First-principles data

Q: What does r2SCAN give for a Cl<sub>Se</sub> center in MnSe (P4/nmm) (1 out of 16) (remark: doubtful)?
A: The total spin magnetic moment of the cell is 0.001 μ_B and the largest single-site spin moment (m<sub>max</sub>) is 4.212 μ_B.

Q: What does PBEsol give for Ni substituting for Zn in ZnO (F-43m) (1 in 27)?
A: The total spin magnetic moment of the cell is 2.074 μ_B and the largest single-site spin moment (m<sub>max</sub>) is 1.528 μ_B.